CdHfF6, (001)-oriented film, t ≈ 8 Å, outermost F atoms replaced with Cl / optPBE-vdW / electron affinity 4.92 eV
GdLuO3 (Pnma, #62) / PBEsol+SOC / largest local spin magnetic moment μ_spin 6.738 μ_B / highest atom-resolved orbital moment mL in absolute value 0.018 μ_B
Pd2PtSn2 (Cmc21, #36) / r2SCAN+D3(BJ)-ATM / E_form -0.51 eV atom⁻¹
HgF2 (Fm-3m, #225) / HSE06 / calculated band gap Eg 2.90 eV
TaSn3S4Se4 (Pm, #6), free-standing 2D crystal, 3 monolayers / rVV10 (remark: doubtful) / electron work function 5.68 eV
Pb3ZnSTe3 (Amm2) / HSE06 / a-axis length 4.434 Å / b lattice parameter 11.86 Å / unit-cell parameter c 9.879 Å / calculated density 7.044 g/cc / mean nearest-neighbour (NN) spacing 2.753 Å / minimum interatomic distance 2.690 Å
Al2PAs (Pmn21), (100) surface, 9.8 Å film / r2SCAN / calculated band gap Eg 2.12 eV
ScBi3O6 (P21/c, #14), (010)-oriented surface, 6.2 Å slab / SevenNet-l3i5 (machine-learned potential) / surface energy per unit area 0.46 J m⁻²
CdMgZn3O5 (P1) / r2SCAN / V/N 12.6 Å³ per atom
RuSeTe (P21/c) / HSE06 / minimum interatomic distance 2.498 Å
TiTa5Ge3 (R3, #146) / PBEsol / density of states within about 0.4 eV of the Fermi energy 0.554 states/eV per atom / highest Gamma-point phonon wavenumber of the calculated cell 278.9 cm⁻¹
FeRh2Al3 (P4/mmm, #123), neutral Rh vacancy (VRh), 24-atom cell, μi = μi(pure element) / rMS-RPBEl (remark: doubtful: it includes the strain energy of another functional's geometry) / formation energy 2.64 eV
Mn3Rh (Pm-3m, #221), (111)-oriented surface, 4.1 Å slab / WC / electron work function 4.86 eV
Hg3S2Te (Cc, #9), (010)-oriented surface, 6.5 Å slab / MS-PBEl (remark: doubtful: it includes the strain energy of another functional's geometry) / surface energy per unit area 0.08 J m⁻²
Nb2MoGa2 (P4/mbm, #127), (100)-oriented surface, 13.5 Å slab / r2SCAN / mean nearest-neighbour (NN) spacing 2.581 Å / film thickness t from the outermost nuclear positions 12.56 Å / minimum interatomic distance 2.466 Å
V4AuAsN2 (P-6m2, #187), (11-20)-oriented surface, 7.5 Å slab / r2SCAN / density of states within about 0.2 eV of the Fermi energy 0.695 states/eV per atom